DFT results

| formula | space group | case | theory | remark | result |
|---|---|---|---|---|---|
| gaseous WF4Cl | - | name: chlorotetrafluorotungsten | ωB97M-V//ωB97X-D3(BJ) | - | change in the cation's energy on relaxing from the neutral's geometry -0.48 eV; change in the anion's energy on relaxing from the neutral's geometry -0.93 eV |
| electron ionization of gaseous Hf(OH)₂ with neutral loss of Hf(OH) to leave OH⁺ and 2 free electrons | - | - | ωB97M-V//ωB97X-D3(BJ) | not checked against measurements | thermochemical threshold energy at 0 K 18.58 eV |
| dimer-reconstructed Si(100)-(2×1) surface with each dimer atom capped by one H | - | etch step F2(g) → F (on a further Si) + F (on its neighbour Si), with the surface's Si-Si and Si-Si parted (the first reaction of F2 near the Si-Si back bond of (*Si)2(*SiH)SiH), periodic surface cell, 1.18 nm² in area | r2SCAN+rVV10 | - | zero-point correction to the reaction energy (from the separated reactants to the product) 0.04 eV |
| amorphous 2:1:1 indium-gallium-zinc oxide | - | In atom (bonded to 6 O at 2.14 to 2.26 Å) (the higher in coupling of 2 such), pristine, quenched model 3 | DFT-r2SCAN | such values missed their lab check, which had only other elements; a learned potential made the glass | quadrupole coupling C_Q of ¹¹⁵In 166 MHz; field-gradient asymmetry η 0.67 |
| am-InGaZnO₄ | - | Zn atom (bonded to 4 O at 1.92 to 2.01 Å), pristine, quenched model 3 | DFT-r2SCAN | such values missed their lab check; a learned potential made the glass | quadrupole coupling C_Q of ⁶⁷Zn 29.4 MHz; field-gradient asymmetry η 0.34 |
| amorphous In-Ga-Zn oxide (In:Ga:Zn = 1:3:2) | - | O atom (bonded to 1 In and 2 Zn at 1.87 to 2.09 Å), defect-free, quenched sample 5 | LAK on r2SCAN geometries | such values missed their lab check; a learned potential made the glass | quadrupole coupling C_Q of ¹⁷O 4.04 MHz |
| CH₃Cl* dissociation to CH₃* + Cl* on Ni-terminated δ-Ni₂Si(100) (cell axes ordered b < a < c) | - | - | harmonic transition-state theory on rev-vdW-DF2 | this method missed its lab check on barriers | log10 of the forward rate constant in s⁻¹ (200 °C) 5.5; log10 of the forward rate constant in s⁻¹ (300 °C) 6.7; log10 of the forward rate constant in s⁻¹ (400 °C) 7.5; log10 of the backward rate constant in s⁻¹ (300 °C, per site at unit coverages) -2.0; log10 of the reaction probability per collision from the gas (300 °C) -2.1 |
| α-quartz SiO₂(0001) with a silanol number of 9.7 OH/nm² (all geminal) | - | etch step (*O)2SiF2 + CH2F2(g) → (*O)SiF3 + *OCH2F (CH2F2 breaking the Si-O back bond), simulation box with 1.44 nm² in-plane area | HSE06-D3(BJ)//r2SCAN+rVV10 | - | calculated gap of the thin slab with its surface states (before the step) 7.41 eV; highest occupied level of the slab (before the step, relative to vacuum) -9.10 eV; lowest unoccupied level of the slab (before the step, relative to vacuum) -1.69 eV; calculated gap of the thin slab with its surface states (at the transition state) 3.98 eV; calculated gap of the thin slab with its surface states (with the products adsorbed) 7.45 eV |
| β-Si₃N₄ | - | germanium substituting for nitrogen, 3-fold Si-coordinated N site, mean distance 1.74 Å, total magnetic moment 1 μB for q = -2 and 0 μB for q = -3 | r2SCAN + one-dimensional multiphonon theory with HSE06 coupling | it has rearranged away from the named sites; one charge is never the lowest (negative U); from an extrapolated curve; other routes probably dominate; such values missed their lab check badly, and real capture can be far faster | direct multiphonon capture cross-section at 300 K (hole capture at charge -3) 2.5e-23 cm² |
| Ru | P6₃/mmc, #194 | [1-210] step (for a miscut toward (10-10)) on the (10-11) surface, vicinal surface: (40-43), unreconstructed, step height: one layer, terrace width: 18.2 Å, terrace termination: short d_12, edge termination: lowest PBEsol energy, min. CN: 8 (Ru) | LDA on rescaled PBEsol geometries | the same calculation in r2SCAN+rVV10 missed its lab check; depends on the convention for the terraces' area, here their perpendicular projection | step formation energy per period 308 meV; step formation energy per length 115.1 meV/Å |
| non-crystalline Al₂O₃ with 7.2 surface OH groups per square nanometer | - | tricarbonyl(trimethylenemethane)ruthenium adsorbed on a full inhibitor layer of ethanol (bound by EtOH + OH* → C2H5O* + H2O; 5.4 per nm²), 1.11 nm² of surface per supercell | transition-state theory on r2SCAN+rVV10 | not checked against measurements; one patch of a glass that a learned potential made; the slab has a lower form; with estimated vibrations | log10 of the rate constant of molecular desorption in s⁻¹ (150 °C) 12.1 |
| amorphous Al₂O₃ on an amorphous In₃GaZn₂O₈ substrate | - | O atom (bonded to 1 Zn at 1.98 Å and 3 In at 2.08 to 2.16 Å; 6.6 Å into the amorphous In3GaZn2O8 from the interface) in a stack | HSE06 ΔSCF | atoms' shifts narrowly missed their lab check; one small model of the interface | core-level O 1s binding-energy shift (relative to the mean line inside the amorphous In3GaZn2O8) 0.02 eV |
| 3C-SiC (F-43m) with Sn on 3.7% of the C sites (1.8×10²¹ cm⁻³) | - | periodic array of neutral dopants, at the undoped r2SCAN lattice, no spin-orbit coupling | DFT-r2SCAN | not checked against measurements | calculated band gap of the undoped host 1.720 eV; calculated gap between the doped cell's filled and empty bands (at the sampled k-points) 0.214 eV |
| wurtzite GaN with Zn on 4.17% of the cation sites and Ta on 2.08% of the cation sites | - | stress-free, one quasi-random Ga45Zn2TaN48 cell, uniform polarization reversal through the layered hexagonal structure | DFT-r2SCAN | the same calculation in r2SCAN+rVV10 missed its lab check; real films switch at far lower fields | intrinsic coercive field from the path's steepest slope (forward) 35.6 MV/cm; intrinsic coercive field from the path's steepest slope (backward) 35.5 MV/cm |
| Pca2₁ HfO₂ | - | ε_xx = ε_yy = +3% referred to the polar phase's (001) plane, this phase's own lowest-energy orientation | HSE06 on r2SCAN+rVV10 geometries | not checked against measurements | highest filled level relative to the polar Pca21 film's (aligned at the anions) 0.00 eV; lowest empty level relative to the polar Pca21 film's (aligned at the anions) -0.13 eV |
| single arsenic solute atom on a substitutional site 3.6 Å below the (100) surface of copper | - | - | rev-vdW-DF2 | this method missed its lab check on pure metals | substitution energy (As taken from gaseous AsH3 minus 3/2 H2, Cu returned to solid Cu) -0.57 eV; segregation energy (from the like site 5.4 Å deep, negative if this site is favored) 0.04 eV |
| NiCl₂(10-14) | - | reaction Ni* + NMe3(g) → Ni(NMe3)* at a top Ni atom (originally bonded to 5 Cl), periodic surface cell, 1.44 nm² in area | r2SCAN+rVV10 | not checked against measurements | reaction energy of the ligand's uptake -1.29 eV |
| the aqueous equilibrium [Mo(H2O)6]³⁺ ⇌ [Mo(OH)(H2O)5]²⁺ + H⁺ | - | - | r2SCAN-D4/SMD//B3LYP-D4 with no outer waters and a literature proton hydration energy | the same calculation in ωB97M-V/SMD missed its lab check; the method's mean absolute error on like measurements is 4.0 log units | pKa at 25 °C -2.1 |
| tetragonal P42/nmc ZrO₂ | - | ε_xx = ε_yy = -1% referred to the polar phase's (101) plane, this phase's own lowest-energy orientation | DFT-r2SCAN | the same calculation in r2SCAN+rVV10 missed its lab check | mean static permittivity (at fixed strain) 48.6; static permittivity normal to the film (at fixed strain, with its fourfold axis at about 45° to the film's normal) 44.6; lowest principal static permittivity (at fixed strain) 17.9; middle principal static permittivity (at fixed strain) 60.0; highest principal static permittivity (at fixed strain) 68.0 |
| SiH₂I₂* → SiHI₂* + H* on Mo(111) | - | - | RPBE//rev-vdW-DF2 | not checked against measurements | reaction energy (each species adsorbed separately) -2.24 eV |
| gaseous MoFCl2 | - | name: dichlorofluoromolybdenum | binary-encounter-Bethe (BEB) theory on Hartree-Fock orbitals with an ωB97M-V threshold | not checked against measurements; Hartree-Fock's electronic state may differ from DFT's | total electron-impact ionization cross section at 70 eV 10.7 Å²; total electron-impact ionization cross section at 100 eV 10.6 Å²; total electron-impact ionization cross section at 200 eV 8.70 Å²; total electron-impact ionization cross section at 500 eV 5.25 Å²; total electron-impact ionization cross section at 1000 eV 3.22 Å² |
| Al(CH₃)₂ClF(ads) → Al(CH₃)₂F(ads) + Cl(ads) on Al-terminated RuAl(100) | - | - | optB88-vdW//rev-vdW-DF2 | this method puts whole depositions too far uphill | reaction energy (each species adsorbed separately) 0.03 eV |
| MoAl5 | P6322 | r2SCAN structure | LAK + Boltzmann transport with a constant relaxation time | the same calculation in r2SCAN missed its lab check on Hall coefficients for a constant mean free path; a component's sign depends on the scattering that is assumed | ordinary weak-field Hall coefficient at 295 K (negative if electron-like) (field along a) -4.18 ×10⁻¹⁰ m³/C; ordinary weak-field Hall coefficient at 295 K (negative if electron-like) (field along c) -1.77 ×10⁻¹⁰ m³/C; ordinary weak-field Hall coefficient at 295 K (negative if electron-like) (averaged over directions) -3.38 ×10⁻¹⁰ m³/C |
| gaseous Al(dmap)(CH3)2 | - | dmap: 1-dimethylamino-2-propoxide | PBE0-D3(BJ) | - | dipole moment 4.85 D; HOMO energy -6.55 eV; calculated HOMO-LUMO gap 6.13 eV; zero-point energy 643.6 kJ/mol; standard entropy at 298 K 480 J/(mol K) |
| Mo-substitutional Pt in freestanding ML 2H-MoSe₂ | - | - | r2SCAN+rVV10 + spin-orbit coupling | its spin or shape changed in this method; such values missed their lab check | transition level above valence band (+1/0) 0.10 eV; transition level below conduction band (+1/0) 1.36 eV; transition level relative to the vacuum level (+1/0) -5.38 eV; transition level above valence band (0/-1) 1.06 eV; transition level below conduction band (0/-1) 0.40 eV; transition level relative to the vacuum level (0/-1) -4.42 eV |
| AlN in the NaCl (B1) structure containing 4.17% magnesium and 2.08% vanadium on the metal sites | - | fully relaxed, single Al₄₅Mg₂VN₄₈ SQS | r2SCAN+rVV10 | - | mean Bader charge of Al 2.54 e; mean Bader charge of V 2.08 e; mean Bader charge of Mg 1.71 e; mean Bader charge of N -2.50 e |
| missing O atom near the interface of amorphous SiO₂ with amorphous InGaZnO₄, atomistic model 2 | - | 2-coordinated site (all Si) in a-SiO₂, 4.4 Å away from interface 1, E_F at the top of the a-InGaZnO₄ valence band, μ set by molecular O₂ | HISS | one site in one model; not checked against measurements | formation energy (charge +1) 4.34 eV; formation energy (charge 0) 6.32 eV |
| the gas-phase silylation ZrCl4 + Si2H6 → Zr(SiH3)Cl3 + SiH3Cl | - | - | ωB97X-D3(BJ) | - | Zr-Cl distance (reacting bond in the first reactant) 2.31 Å; Zr-Cl Mayer bond order (reacting bond in the first reactant) 1.12; Hirshfeld charge on the Zr in the first reactant 0.63 e; Si-Si distance (reacting bond in the second reactant) 2.33 Å; Si-Si Mayer bond order (reacting bond in the second reactant) 0.95; Hirshfeld charge on the Si at the reaction site in the second reactant 0.2 e |
| the gas-phase reaction ZrF4(CO) → ZrF4 + CO | - | - | ωB97M(2)//PBE0-D3(BJ) | not checked against measurements | bond dissociation enthalpy at 298 K 27.8 kJ/mol |
| amorphous In-Ga-Zn oxide (In:Ga:Zn = 3:1:2) | - | Zn atom (bonded to 5 O; 3.46 Å from the defect) at an O vacancy holding two H (charge +2; as one H on metal and a hydroxyl; the missing O was bonded to 2 In and 1 Ga; nearest metals In at 2.1 Å, In at 2.4 Å, Ga at 2.4 Å, Ga at 3.2 Å and Zn at 3.5 Å) | DFT-r2SCAN | not checked against measurements; a learned potential made the glass; without the cell's charged background, about 0.2 eV higher per unit of positive charge; with the core hole its sign may differ | initial-state Zn 1s binding-energy shift (relative to its element's mean in the defect-free film) -0.02 eV; initial-state Zn 1s binding-energy shift (relative to the same atom without the defect) 0.09 eV |
| isolated neutral Si–Br atom pair | - | most stable electronic state found, E = 0 for the dissociated atoms | scalar-relativistic Hartree-Fock | not checked against measurements | interaction energy (0.2 Å apart) 9281.0 eV; interaction energy (0.25 Å apart) 5786.4 eV; interaction energy (0.3 Å apart) 3758.9 eV; interaction energy (0.35 Å apart) 2556.1 eV; interaction energy (0.4 Å apart) 1817.0 eV; interaction energy (0.45 Å apart) 1342.1 eV |
| HfF4 adsorbed on bare Cu2O(111) | - | coverage 0.81 per nm², intact | r2SCAN+rVV10 | not checked against measurements; distant slab atoms move, so it may depend on the cell's size; the surface is metastable, as it has a lower form | adsorption energy (negative if bound) -2.31 eV |